phosphorus interstitial in amorphous Ru50Ta50, initial guess: largest voids, structure relaxed, mean across sites; r²SCAN (remark: a learned potential made the glass); Bader partial charge of phosphorus at the transition state of the lowest-activation-energy hop -0.98 e; QTAIM atomic volume of P at the saddle point of the hop with the smallest migration barrier 15.1 Å^3; magnetic moment of P at the easiest hop's saddle 0 Bohr magnetons; closest-atom distance from P at the transition state of the lowest-barrier diffusion hop 2.28 Å